Calculated properties

Crystal & Space group & Case & Functional & Remark & Result & lab value \\
\hline
GaSY$_2$ & Cmcm, #63 & temperature: 300 & DFT-PBEsol & - & 4ph share of the total scattering rate of heat-carrying phonons in a PBEsol phonon BTE calculation at room temperature 12.7 %; mean free path at which the normalised cumulative κ$_{ph}$ reaches 0.5 at room temperature in PBEsol BTE calculations 40.3 nm & - \\
beta-NaO$_3$V & - & - & DFT-r2SCAN & - & ρ$_{calc}$ 2.96 g/cc; decomposition energy ΔE$_d$ (compound minus competing phases) 10 meV/atom; atomization energy per atom 5.35 eV per atom & density = 2.92 g/cm³ (β, metamunirite, calculated from unit cell, X-ray) \\
HfO$_4$Sn & Cmmm, #65 & - & G0W0 with spin-orbit coupling & - & theoretical VBM–CBM gap 4.69 eV & - \\
Ruddlesden-Popper Ba$_2$O$_4$Zr & - & - & r2SCANh & - & static dielectric constant 33.2 & - \\
InGa3N4 & Pmn21 & - & DFT-HSE06 & - & magnetic moment 0.00 Bohr magnetons per atom & - \\
AgRhS2 & R3m & - & r2SCAN+rVV10 & - & bulk modulus 105 GPa & - \\
Cu2InBSe4 & I-42m & - & DFT-HSE06 & - & full-QHA orientation-averaged linear expansion coefficient α$_L$ at room temperature with the HSE06 hybrid functional 10.5 ppm/°C; degree of cancellation of the positive part of the thermal expansion by negative-γ phonon modes at room temperature with the HSE06 hybrid functional 6 %; HSE06 minimum directional coefficient of thermal expansion α$_{min}$ at room temperature 6.7 ppm/°C; maximum linear thermal expansion coefficient over all directions at room temperature (HSE06) 16.4 ppm/°C & - \\
ordered BeGeAs$_{0.5}$P$_{1.5}$ & C2, #5 & temperature: 300, mass of: Be, mass: 112.4 & Boltzmann equation in r2SCAN, with Be's mass set to 112.4 & - & r2SCAN Boltzmann-transport lattice thermal conductivity κ$_{lat}$ at room temperature, averaged over x, y and z, with the mass of one element artificially changed 32.67 W/(m·K); lattice thermal conductivity along the most conductive direction at room temperature (BTE, r2SCAN, atomic mass of one element changed) 34.73 W/(m·K); lattice thermal conductivity along the least conductive direction at room temperature (BTE, r2SCAN, one element's atomic mass modified) 31.12 W/(m·K); r2SCAN-BTE phonon thermal conductivity anisotropy factor (highest/lowest direction) at room temperature after changing the atomic mass of one element 1.12; direction-averaged κ$_L$ at room temperature without isotope scattering (r2SCAN phonon BTE, modified atomic mass for one element) 33.32 W/(m·K); mean relative phonon linewidth at room temperature (BTE, r2SCAN, one element's mass changed) 0.41 % & - \\
ClNTh & P4/nmm, #129 & - & DFT-r2SCAN & - & ρ$_{calc}$ 7.98 g/cc; decomposition energy ΔE$_d$ (compound minus competing phases) -318 meV/atom; atomization energy per atom 6.45 eV per atom & - \\
Mg2GeS4 & Pnma & - & r2SCAN+rVV10 & - & bulk modulus 60 GPa & - \\
Ba$_7$MoNb$_4$O$_{20}$ & P3m1, #156 & - & r2SCAN+rVV10 & - & magnetic moment 0.00 Bohr magnetons per atom & - \\
Be$_2$Ni & I4/mmm, #139 & - & DFT-r2SCAN & - & √⟨v_F²⟩ 7.17 10⁵ m/s & - \\
scheelite-type AsO$_4$Sm & - & - & DFT-r2SCAN & - & ρ$_{calc}$ 6.52 g/cc; decomposition energy ΔE$_d$ (compound minus competing phases) -261 meV/atom & - \\
beta-O$_3$Te & - & - & DFT-r2SCAN & - & ion-clamped dielectric constant (r²SCAN) 4.54 & - \\
RbTlTiO3 & Cmcm & - & r2SCAN+rVV10 & - & theoretical VBM–CBM gap 3.22 eV & - \\
ErGeIr & Pnma, #62 & - & DFT-r2SCAN & - & pressure coefficient of the highest zone-center phonon frequency 2.61 cm⁻¹ per GPa; mode Grüneisen parameter γ$_i$ for the highest zone-centre optical mode 1.71; dω/dP of the highest Raman-active mode 2.61 cm⁻¹ per GPa; min. mode Gruneisen parameter at Γ (wavenumbers over 50 cm⁻¹) 1.25; bulk modulus K under hydrostatic loading 148 GPa; highest Γ-point phonon frequency without LO–TO splitting 226 cm⁻¹ & - \\
N$_2$Ti$_3$ & C2/m, #12 & - & DFT-r2SCAN & - & formation energy per atom -1.66 eV per atom & - \\
CaSiSr & P$\bar{6}$2m, #189 & - & DFT-HSE06 & - & theoretical direct band gap 0.24 eV & - \\
BI3 & P63/m & - & rev-vdW-DF2 & - & formation energy per atom -0.01 eV per atom & formation enthalpy = -11.3 kcal/mol (hydrolysis solution calorimetry) \\
AsTe(110) & Fm$\bar{3}$m, #225 & - & r2SCAN+rVV10 & - & workfunction 4.44 eV & - \\
Er4CdS7 & Cm & - & r2SCAN+rVV10 & - & ρ$_{calc}$ 6.42 g/cc; decomposition energy ΔE$_d$ (compound minus competing phases) 29 meV/atom & Er4CdS7 (monoclinic, C2/m): density = 6.57 g/cm³ (X-ray) \\
Au$_2$Ca$_5$N$_4$ & P4/ncc, #130 & carriers: electrons & HSE06 without spin-orbit coupling, over all directions & - & electron effective mass m* 0.96 m_0 & - \\
BrF$_2$Nd & P2$_1$/m, #11 & gap: G0W0 & the Bethe-Salpeter equation (on r2SCAN's bands) & - & BSE-calculated electron–hole binding energy of the lowest-lying spin-singlet exciton 0.869 eV; first bright exciton energy above S$_1$ 314 meV; splitting between the lowest singlet and the first non-dark singlet 314 meV; first bright exciton's total oscillator strength 0.64 per nm³; oscillator strength f of the lowest-energy bright exciton, maximized over light polarization 1.9 per nm³; singlet–triplet exchange splitting of the lowest exciton 131.9 meV & - \\
B$_2$C$_6$Ca & Fmm2, #42 & - & DFT-r2SCAN & - & lattice thermal conductivity along the most conductive direction at room temperature (BTE, r2SCAN) 83.69 W/(m·K) & - \\
AgInS$_4$Sn & P4$_1$22, #91 & - & DFT-HSE06 & - & theoretical VBM–CBM gap 1.69 eV & - \\
Cl$_8$LiMn$_3$ & C2/m, #12 & - & Boltzmann equation in r2SCAN+rVV10 & without scattering by electrons or spins & ratio of largest to smallest principal lattice thermal conductivity at room temperature from the phonon Boltzmann equation at the r²SCAN level 2.87; minimum over directions of the lattice thermal conductivity κ$_l$ at room temperature from r2SCAN Boltzmann transport 0.79 W/(m·K); lattice thermal conductivity (κ$_{xx}$ + κ$_{yy}$ + κ$_{zz}$)/3 at room temperature (r2SCAN, BTE) 1.66 W/(m·K) & - \\
Al$_4$C$_3$OTi$_8$ & P6$_3$/mmc, #194 & temperature: 300, grain: 20 & Boltzmann equation in r2SCAN & without scattering by electrons; metallic, and in good metals electrons carry most of the heat; the lattice part leaves out scattering by electrons, so may be too high & lattice thermal conductivity (κ$_{xx}$ + κ$_{yy}$ + κ$_{zz}$)/3 at room temperature (r2SCAN, BTE) 19.01 W/(m·K); minimum over directions of the lattice thermal conductivity κ$_l$ at room temperature from r2SCAN Boltzmann transport 16.58 W/(m·K); ratio of largest to smallest principal lattice thermal conductivity at room temperature from the phonon Boltzmann equation at the r²SCAN level 1.22; direction-averaged κ$_L$ (r2SCAN, 300 K, 20 nm grains) 6.18 W/(m·K) & - \\
pyrite-type MgTe$_2$ & - & - & DFT-r2SCAN & - & ρ$_{calc}$ 5.22 g/cc; decomposition energy ΔE$_d$ (compound minus competing phases) -6 meV/atom; atomization energy per atom 2.80 eV per atom & - \\
CsHS$_3$ & P2$_1$, #4 & - & r2SCAN+rVV10 & - & bulk modulus 14 GPa & - \\
Ga$_2$GeSe & I$\bar{4}$2d, #122 & - & Boltzmann equation in r2SCAN & - & fractional contribution of intermode tunnelling to κ$_{ph}$ at room temperature from the phonon Boltzmann equation in r2SCAN 1.87 %; ratio of largest to smallest principal lattice thermal conductivity at room temperature from the phonon Boltzmann equation at the r²SCAN level 1.03; minimum over directions of the lattice thermal conductivity κ$_l$ at room temperature from r2SCAN Boltzmann transport 9.67 W/(m·K); r2SCAN BTE mode-averaged phonon linewidth normalized by frequency at room temperature 1.15 %; Tr(κ$_L$)/3 (r2SCAN, T = 300 K) 9.84 W/(m·K) & - \\
Ta$_4$TiW$_3$ & Pmmm, #47 & - & DFT-r2SCAN & - & ρ$_{calc}$ 16.23 g/cc; decomposition energy ΔE$_d$ (compound minus competing phases) 22 meV/atom; atomization energy per atom 7.59 eV per atom; electronic DOS g(E$_F$) 0.84 per eV per atom & - \\
ReTe$_2$ & P$\bar{1}$, #2 & - & strained cells' levels (r2SCAN, without spin-orbit coupling) & - & DP constant for holes 3.0 eV & - \\